Calculated properties

* monoclinic NpLaRb2Te4 (space group P2/m): HSE calculated direct band gap 1.97 eV
* monoclinic Mo2MgO4 (space group Cm): r²SCAN+U net spin moment 0.00 μ_B/atom
* tetragonal BiPd2 (space group I4/mmm): r²SCAN density of states at the Fermi energy including spin-orbit interaction 0.41 per eV per atom
* ZnC6H2O4N2·2H2O (space group P-1): r²SCAN+rVV10 shifted to the HSE06 gap refractive index at 589 nm in a direction 52° from the a axis 1.50, refractive index at 589 nm at 16° to the c axis 1.87, 589 nm refractive index along an indicatrix axis inclined at 36° to b 1.96
* RbK2Bi (space group P-6m2): r²SCAN+rVV10 Rb 4p electron count per atom (filled states) 6.0, VBM-referenced center of mass of the occupied Rb 4p partial DOS -12.20 eV, K 3p electron count per atom (filled states) 6.0, VBM-referenced center of mass of the occupied K 3p partial DOS -14.94 eV, Bi 6s electron count per atom (filled states) 1.8, VBM-referenced center of mass of the occupied Bi 6s partial DOS -8.99 eV
* hexagonal SnGaSc4C2 (space group P-6m2): r²SCAN intraband plasma frequency 4.53 eV, rms Fermi velocity ⟨v_F²⟩^(1/2) 9.62 ×10⁵ m/s, ρ·λ 23.5 ×10⁻¹⁶ Ω m², minimum plasma frequency 0.29 eV, largest intraband plasma frequency 5.54 eV, best-axis ρλ 15.7 ×10⁻¹⁶ Ω m²
* trigonal Al3Y9O2 (space group P-3m1): r²SCAN intraband plasma frequency 2.50 eV, rms Fermi velocity ⟨v_F²⟩^(1/2) 3.00 ×10⁵ m/s, ρ·λ 25.3 ×10⁻¹⁶ Ω m², minimum plasma frequency 2.17 eV, largest intraband plasma frequency 2.66 eV, best-axis ρλ 22.1 ×10⁻¹⁶ Ω m²
* hexagonal calcium telluride (CaTe) (space group P63/mmc): r²SCAN+rVV10 calculated direct gap Eg,dir with spin-orbit coupling included 2.04 eV
* tetragonal Ni4Y2As3P (space group P-4m2): r²SCAN nearest-neighbour bond length d(Ni–As) 2.30 angstrom, nearest-neighbour bond length d(Ni–P) 2.30 angstrom, nearest-neighbour bond length d(Y–As) 3.06 angstrom
* Tutton salt Tl2Mg(SeO4)2·6H2O: r²SCAN shifted to the HSE06 gap direct absorption edge (α = 1 μm⁻¹) 5.66 eV, calculated blueshift of the absorption onset from the bandgap 0.19 eV, direct absorption edge (α = 10 μm⁻¹) 5.84 eV, direct optical absorption coefficient α at λ = 589 nm 0.00 per μm, ideal solar conversion efficiency of a 0.5 micron thick PV cell without phonon-assisted absorption 0.0 %
* tetragonal Rh2NbTa5 (space group P-4m2): r²SCAN calculated Eg 0.00 eV
* Ta4NiGa (space group P4/mcc): r²SCAN stiffness matrix element C11 364 GPa, stiffness matrix element C12 147 GPa, stiffness matrix element C13 124 GPa, stiffness matrix element C33 405 GPa, stiffness matrix element C44 142 GPa, stiffness matrix element C66 136 GPa
* orthorhombic MoHoC2 (space group Pnma): r²SCAN stiffness matrix element C11 367 GPa, stiffness matrix element C12 140 GPa, stiffness matrix element C13 143 GPa, stiffness matrix element C22 309 GPa, stiffness matrix element C23 151 GPa, stiffness matrix element C33 366 GPa
* Sr4MgTi3O12 (space group Im-3m): HSE maximum absolute site-projected moment within O spheres 0.20 μ_B
* monoclinic C14H19NO (space group Pc): r²SCAN+rVV10 K0 13 GPa
* Dy2Fe17N3 (space group R-3m): r²SCAN μ_Dy (excl. 4f moments) -0.12 μ_B, μ_N (excl. 4f moments) 0.04 μ_B